When manganese on the gallium sublattice at the As-core 90° Shockley partial dislocation in gallium arsenide (GaAs) (space group F-43m) (Burgers vector 1/6⟨112⟩, line along ⟨110⟩, glide plane (111), core structure: glide set, with the double-period reconstruction, one defect per 16.0 Å of line) is calculated with dielectric-dependent r2SCAN hybrid on r2SCAN geometries (remark: the same calculation in r2SCAN missed its lab check in Si; includes the potential of a charged line, which depends on the cell), the binding energy to the dislocation (positive if they attract, charge -1) is 0.76 eV.

When niobium on the tungsten site at a pure edge dislocation with Burgers vector along ⟨100⟩ in tungsten (W) (space group Im-3m) (Burgers vector b = ⟨100⟩, ξ = ⟨011⟩, glide on (011), linear defect density of 1 per 8.9 Å) is calculated with r2SCAN on PBEsol geometries (remark: this method missed its lab check), the binding energy to the dislocation (positive if they attract) is 0.58 eV.

We ran r2SCAN on PBEsol geometries on B_i at the 1/2⟨110⟩ 60° dislocation in iridium (Ir) (space group Fm-3m) (Burgers vector b = 1/2⟨110⟩, ξ = ⟨110⟩, glide on (111), linear defect density of 1 per 8.1 Å) (remark: this method missed its lab check in other metals) and found that its binding energy to the dislocation (positive if they attract) is 1.29 eV.

When N on an interstitial site at the Shockley partial with a 90° angle between Burgers vector and dislocation line in silicon (Si) (space group Fd-3m) (Burgers vector 1/6⟨112⟩, line along ⟨110⟩, glide plane (111), core structure: glide set, with the double-period reconstruction, one defect per 15.4 Å of line) is calculated with r²SCAN (remark: this method missed its lab check), the binding energy to the dislocation (positive if they attract, charge 0) is 1.72 eV, the binding energy to the dislocation (positive if they attract, charge +1) is 1.71 eV and the binding energy to the dislocation (positive if they attract, charge -1) is 1.53 eV.

When Pd substituting for Co at an ⟨a⟩-type edge dislocation on the prismatic plane in cobalt (Co) (space group P6_3/mmc) (Burgers vector b = 1/3⟨11-20⟩, dislocation line ∥ [0001], glide plane (1-100), defect spacing along the line 8.2 Å) is calculated with r2SCAN on RPBE geometries (remark: this method missed its lab check in other metals; this method wrongly puts fcc cobalt below hcp), the binding energy to the dislocation (positive if they attract) is 1.00 eV.

When substitutional Os on the Mo site at the 1/2⟨111⟩ edge dislocation in molybdenum (Mo) (space group Im-3m) (Burgers vector b = 1/2⟨111⟩, ξ = ⟨112⟩, glide on (110), linear defect density of 1 per 7.7 Å) is calculated with PBEsol (remark: the same calculation in r2SCAN missed its lab check in other metals), the binding energy to the dislocation (positive if they attract) is 0.74 eV.

We ran r2SCAN on PBEsol geometries on Ga on Cu's site at the 1/2⟨110⟩ 60° dislocation in Cu (space group Fm-3m) (Burgers vector 1/2⟨110⟩, line along ⟨110⟩, glide plane (111), one defect per 7.6 Å of line) (remark: this method missed its lab check) and found that its binding energy to the dislocation (positive if they attract) is 0.11 eV.

We ran HSE06 on r2SCAN geometries on V_Si at the Si core of the basal-plane 30° Shockley partial in silicon carbide (SiC) (space group P6_3mc) (4H polytype, Burgers vector 1/3⟨1-100⟩, line along ⟨11-20⟩, glide plane (0001), core structure: glide set, with its core atoms paired along the line, one defect per 12.3 Å of line) (remark: the same calculation in r2SCAN missed its lab check in Si; a neighbour fills the vacancy at the core or in the bulk) and found that its binding energy to the dislocation (positive if they attract, charge +1) is 2.20 eV, its binding energy to the dislocation (positive if they attract, charge +2) is 1.98 eV, its binding energy to the dislocation (positive if they attract, charge -1) is 2.80 eV and its binding energy to the dislocation (positive if they attract, charge -2) is 2.90 eV.